First-principles data

## TaBr₂⁺ formation from gaseous TaClBr₂⁺ by neutral loss of Cl
ωB97M-V//ωB97X-D3(BJ) results
remark: not checked against measurements
reaction energy for dissociation at 0 K: 4.99 eV

## reaction Cu(hfac)(cod)* → Cu(CF3C(O)CC(CF3)O)(cod)* + H* on Cu(111), cod: 1,5-cyclooctadiene, hfac: hexafluoroacetylacetonate
rev-vdW-DF2 results
remark: this method puts whole depositions too far uphill
surface reaction energy ΔE, each adsorbate in its own cell: 0.31 eV

## the gas-phase reaction Sb(SiMe3)3 + H2O → Sb(SiMe3)2(OH) + SiHMe3
r2SCAN-D4//PBE0-D3(BJ) results
remark: not checked against measurements
reaction enthalpy change, ΔH_rxn (298 K): 54.9 kJ/mol

## N segregant at the coincidence interface between Mo(110) and β-Si₃N₄(0001), 1 solute per 1.05 nm², 15:2 surface unit cell match, twist angle 19.5°, Si₃N₄ strain 3.6% and 1.5%
RPBE results
remark: not checked against measurements; an idealized interface, with no sites tried inside the Si3N4
segregation energy at the most stable site, relative to an interstitial site in bulk Mo (negative = favorable segregation): -1.89 eV

## LuRu (space group Pm3̄m)
PBEsol + Boltzmann transport with electron-phonon scattering results
remark: the same calculation in r2SCAN missed its lab check
resistivity due to electron-phonon scattering at 295 K: 9.19 μΩ·cm
phonon-limited electron mean free path at 295 K, calculated as ρλ divided by the phonon-limited resistivity: 7.09 nm

## isolated slab with 6 metal-atom layers built from bulk P21/c HfO₂ in the (100) orientation, pristine surfaces, ε_biaxial = +1.5%
r2SCAN+rVV10 results
remark: the same calculation in HSE06 missed its lab check; the k-mesh can miss a band edge
average bulk-referenced IP of the two surfaces: 8.00 eV

## elementary step BN(C(CH₃)(NCH₃))(CH₃)* → B* + Me-amd* over Ru(0001), Me-amd: N,N'-dimethylacetamidinate
r2SCAN+rVV10//rev-vdW-DF2 results
remark: the same calculation in rev-vdW-DF2 missed its lab check
transition-state energy relative to the adsorbed reactant: 1.09 eV

## B on the Si site at the coincidence interface between tetragonal MoSi₂(110) and Ti-terminated TiN(111), solute at an Si site, 0.5 Å from the interface plane, 0.71 nm² of interface per solute atom, matching 4:9 surface unit cells, rotated 0.1°, TiN at 0.9% and 0.6% strain
DFT (r2SCAN) results
remark: not checked against measurements; an idealized interface, with no sites tried inside the TiN
solute segregation energy, referenced to a substitutional site in bulk MoSi₂ (negative values favour segregation): -0.52 eV

## polar orthorhombic (Pca21) Hf0.5Zr0.5O2, (111) film at +3% biaxial strain, one quasi-random Hf16Zr16O64 cell, single domain, axis 1 the long one and 3 along the polarization as counted from fluorite
DFT (PBEsol) results
remark: not checked against measurements
substrate-clamped piezoelectric constant d33,f in the out-of-plane direction: 0.02 pm/V

## amorphous SiO₂ bearing 4.1 OH groups per square nanometer, N atom (in C2H8NOSi; bonded to 2 C and Si) of the adsorbed product of the step O-SiH(NMe2)2* + H2O → O-SiH(NMe2)(OH)* + HNMe2 (earlier: SiH(NMe2)3 binds at O-H and loses NMe2 as HNMe2), surface coverage 0.69 nm⁻²
r2SCAN+rVV10 results
remark: one small patch, and a learned potential made the glass; the surface is metastable, as it has a lower form; the product may have lower forms
N-C bond distance: 1.45 Å
N-Si bond distance: 1.70 Å
vertical distance above the highest heavy atom of the adsorbate-free surface: 2.0 Å

## gas-phase dissociative electron attachment e⁻ + GaMe(OH)2 → Ga(OH)2 + CH3⁻
r2SCAN-D4//ωB97X-D3(BJ) results
remark: not checked against measurements
thermochemical onset at 0 K: 3.09 eV

## HCl/hexagonal La₂O₃(0001) (clean), not dissociated, surface concentration 0.83E14 cm-2
RPBE-D3//r2SCAN+rVV10 results
remark: not checked against measurements; at best metastable, as a reacted form is lower in r2SCAN+rVV10
adsorbate binding energy Eb (more negative = stronger binding): -0.16 eV